formula & case & method & remark & result \\
\hline
antipolar Pbca HfO2 with a cation-site Mg fraction of 3.12% and O-site vacancy fractions of 1.56% compensating plus 1.56% uncompensated & stress-free, Hf31MgO62 SQS supercell, one configuration & r2SCAN+rVV10 & - & mean Bader charge of Mg 1.77 e; mean Bader charge of Hf 2.69 e; mean Bader charge of O -1.37 e \\
Mg- and W-codoped o-HfO2 (Pca2₁), Mg at 6.25% and W at 6.25% of the cation sublattice & stress-free, Hf28Mg2W2O64 SQS supercell, one configuration & r2SCAN+rVV10 & - & mean Bader charge of Mg 1.78 e; mean Bader charge of Hf 2.73 e; mean Bader charge of W 3.14 e; mean Bader charge of O -1.35 e \\
tetragonal (P42/nmc) Hf0.5Zr0.5O2 with Mg on 6.25% of the cation sites and compensating vacancies on 3.12% of the O sites & clamped to the polar phase's (111) plane at -2% biaxial strain, in its own lowest orientation, one quasi-random Hf15Zr15Mg2O62 cell & r2SCAN+rVV10 & the tetragonal cell is distorted, and is tetragonal only on average & mean Bader charge of Mg 1.77 e; mean Bader charge of Hf 2.72 e; mean Bader charge of Zr 2.69 e; mean Bader charge of O -1.37 e \\
monoclinic P21/c Hf0.75Zr0.25O2 with 6.25% cation-site Mg doping and 3.12% of O sites vacant for charge compensation & stress-free, Hf23Zr7Mg2O62 SQS supercell, one configuration & r2SCAN+rVV10 & - & mean Bader charge of Mg 1.77 e; mean Bader charge of Hf 2.72 e; mean Bader charge of Zr 2.68 e; mean Bader charge of O -1.37 e \\